Calculated properties

film of a-Zr0.6Lu0.4O1.54N0.17 on 4H-SiC by r2SCAN with hybrid band edges (remark: a learned potential made the glass) -> valence band offset (hole barrier) 1.602 eV
stannite-type Cu2CdGeTe4 (001)/rhombohedral KLaO2 (0001) stack by r2SCAN+rVV10 -> interfacial work of separation 0.28 J m⁻², minimum interfacial distance 3.46 Å, interface dipole Δ 2.54 eV
film of a-Tm0.9Y0.1O1.5 on GaN by r2SCAN with hybrid band edges (remark: a learned potential made the glass; 4f levels left out) -> valence band offset (hole barrier) 1.212 eV
AuCu3/H-terminated diamond (111) interface by DFT (r2SCAN) -> interfacial energy γ 0.10 J m⁻²
TaN (10-11) (P-6m2)/monoclinic Cu2GeSe3 (010) stack by r2SCAN+rVV10 (remark: this method failed a lab check: work of separation) -> interfacial work of separation 3.10 J m⁻²
CaF2-type NiSi2 (110)/cubic SiC2N4 (110) stack by r2SCAN+rVV10 (remark: this method failed a lab check: work of separation) -> interfacial work of separation 0.64 J m⁻²
P63mc MoN(10-10) on Cmcm HfSi2(010) by r2SCAN+rVV10 -> interfacial work of separation 3.35 J m⁻², minimum interfacial distance 2.19 Å, Φ(MoN) − Φ(HfSi2) 0.16 eV
MgS/Cd0.1875Mg0.8125S on GaAs(001) by HSE06 + SOC -> conduction band offset (Cd0.1875Mg0.8125S relative to MgS) -0.401 eV, valence band offset (MgS relative to Cd0.1875Mg0.8125S) -0.244 eV, calculated energy gap of MgS 4.534 eV, calculated energy gap of Cd0.1875Mg0.8125S 3.889 eV
I41/amd WB(001) on P213 RuSi(100) by r2SCAN+rVV10 -> minimum interfacial distance 2.12 Å, interface dipole Δ 0.03 eV
HfC/ZnO (10-10) interface by DFT (r2SCAN) -> interfacial energy γ -1.55 J m⁻²
film of a-Lu0.9Si0.1O1.55 on GaN by r2SCAN with hybrid band edges (remark: a learned potential made the glass) -> valence band offset (hole barrier) 1.169 eV
hexagonal MnSb (10-11)/tetragonal Nd2O2Te (101) stack by r2SCAN+rVV10 (remark: this method failed a lab check: work of separation) -> interfacial work of separation 1.73 J m⁻²